{"formula": "V_O near the interfaces of a Hf0.5Zr0.5O2/SiO2 bilayer on Si(001)", "case": "0.8 Å into the amorphous SiO2 from interface 3, the second interface of SiO2 with Hf0.5Zr0.5O2, at a site bonded to 1 Hf + 1 Si + 1 Zr", "xc": "HSE06", "remark": "one site in one model; one charge is only metastable; the defect moves or rebonds away from this site; not converged with the cell's size; this method missed its lab check; includes rebonding", "mass-weighted displacement ΔQ between the charge states (+1/0) [amu^½ Å]": 11.3}
{"formula": "an isolated pair of neutral Li and Cd atoms", "case": "lowest electronic state found", "xc": "scalar-relativistic r2SCAN", "highest occupied orbital energy (0.35 Å apart) [eV]": -4.33, "highest occupied orbital energy (0.4 Å apart) [eV]": -4.39, "highest occupied orbital energy (0.45 Å apart) [eV]": -4.45, "highest occupied orbital energy (0.5 Å apart) [eV]": -4.50, "highest occupied orbital energy (0.6 Å apart) [eV]": -4.47, "highest occupied orbital energy (0.7 Å apart) [eV]": -4.26}
{"formula": "the gas-phase dissociative ionization e⁻ + Si(NMe2)3(OEt) → Si(NMe2)3 + OEt⁺ (rearranged) + 2 e⁻", "xc": "ωB97M-V//ωB97X-D3(BJ)", "remark": "not checked against measurements", "thermochemical threshold energy at 0 K [eV]": 11.51}
{"formula": "Si0.5Ge0.5(100)-(2×1), with one Cl on each dimer atom", "case": "etch step (*Ge)(*GeCl)(*Si)SiCl + HCl(g) → (*GeCl)(*Si)SiCl2 + *GeH (HCl breaking the Si-Ge back bond), 1.22 nm² cell", "xc": "rev-vdW-DF2//r2SCAN+rVV10", "remark": "not checked against measurements; one random arrangement of the alloy", "adsorption energy before reaction (negative if bound) [eV]": -0.15, "reaction energy (from the separated reactants to the product) [eV]": 0.27}